Computed values

Task: estimate the DFT-HSE06 result for VCsCl6 (#216).
Answer: formation energy -1.36 eV/atom

Q: What does HSE06+D3(BJ) give for CBr2Se4 (#33) (P = 0.5 GPa)?
A: The calculated band gap is 2.17 eV.